Simulation summary

beta′-MgAg, at 10 GPa by DFT-LDA -> D(E) averaged from about 0.2 eV below to about 0.2 eV above E$_F$ 0.252 states/eV per atom, average Fermi velocity 13.05 10⁵ m/s
rock-salt lithium bromide by DFT (PBEsol) -> Voigt-Reuss-Hill Poisson ratio ν$_{VRH}$ 0.230, longitudinal wave velocity of the polycrystalline aggregate 3.862 km s⁻¹, transverse acoustic velocity v$_T$ in polycrystalline form 2.287 km s⁻¹, Debye temperature from elastic wave velocities 278.8 K [observed: Poisson's ratio = 0.253 (rock salt, 295 K, Hill average of single-crystal elastic constants, ultrasonic pulse), longitudinal speed of sound = 3.622 km/s (NaCl structure, polycrystal, derived from elastic constants and density, VRH average), transverse speed of sound = 2.059 km/s (rock salt, 300 K, Hill average of single-crystal elastic constants, ultrasonic pulse), Debye temperature = 249 K (NaCl structure, 298 K, from elastic constants)]